First-principles data

Formula; Case; Method; Remark; Result
interstitial O atom near the interface of Al2SiO5 with GaN(0001); 5.4 Å into the GaN from interface 2, the N face, (000-1), of GaN against Al2SiO5, bonded to 4 Ga at charge +2, bonded to 3 Ga at charge -2; HISS; "one site in one model; one charge is only metastable; the same calculation in HSE06 missed its lab check"; Fermi level position above the GaN VBM where the stable charge state changes between 0 and -1 4.15 eV
an N vacancy with added 2 H near the interface of Si3N4 on the polar faces of GaN; 1.4 Å into the GaN from interface 1, the Ga face, (0001), of GaN against Si3N4; HISS; "one site in one model; the passivant doesn't stay bonded at the defect; its depth differs with its charge; the same calculation in HSE06 missed its lab check"; Fermi level position above the GaN VBM where the stable charge state changes between +3 and +1 2.35 eV
oxygen-vacancy–hydrogen complex near the interface of SiO2-capped GaN(1-100); in the amorphous SiO2, 0.7 Å away from interface 1; hybrid DFT (HSE06); "one site in one model; the passivant doesn't stay bonded at the defect; this method missed its lab check"; Fermi level position above the GaN VBM where the stable charge state changes between +3 and +1 0.51 eV